Compound	System	Method	Remark	Result
Ge-doped rutile TiO2 (2 Ge replacing Ti in 8 formula units)	Cm (No. 8), one SQS, σij = 0	DD-PBE0 on r²SCAN+rVV10 geometries	not checked against measurements	calculated band gap 3.0 eV
(Mg, Ta)-codoped w-AlN with Mg on 25% and Ta on 12.5% of cation sites	(0001) layer biaxially strained by 0%, one Al30Mg12Ta6N48 quasirandom cell, no configurational averaging	DFT-r2SCAN	the same calculation in HSE06 missed its lab check	calculated band gap (counting any defect levels) 1.9 eV
polar orthorhombic (Pca21) Hf0.5Zr0.5O2 with Ca on 3.12% of the cation sites and compensating vacancies on 1.56% of the O sites	(001) film at +1% biaxial strain, one quasi-random Zr16Hf15CaO63 cell, uniform polarization reversal with oxygen crossing the cation planes, through Pbcm	HSE06 on r²SCAN+rVV10 geometries	-	calculated band gap (at the transition state) 4.8 eV
wurtzite AlN with Sc on 37.5% of the cation sites	stress-free, one quasi-random Al30Sc18N48 cell, lowest unconstrained path found for polarization reversal in 48 formula units	HSE06 on r²SCAN+rVV10 geometries	-	calculated band gap (at the transition state) 2.8 eV